## Ba4AsSe2F (P2/m)
DFT-PBEsol results
incompressibility: 34 GPa

## BTaO4 (F-43m)
DFT (LDA) results
incompressibility: 144 GPa

## tetragonal HfIr2Ga (I4/mmm, no. 139)
PET-OMat-S (machine-learned potential) results
incompressibility: 213 GPa

## triclinic InGa3Se4I4 (P1, no. 1)
rVV10 results
incompressibility: 18 GPa

## trigonal Cd3Sn3S2Se4 (P-3m1, no. 164)
DFT-PBEsol results
incompressibility: 66 GPa

## trigonal Ta3VW2C3 (P3m1, no. 156)
DFT-PBEsol results
incompressibility: 281 GPa

## monoclinic BaAuSi2P3 (P21/m, no. 11)
DFT-PBEsol results
incompressibility: 43 GPa

## tetragonal KNaZn2P2 (P4mm, no. 99)
PET-OMat-S (machine-learned potential) results
incompressibility: 24 GPa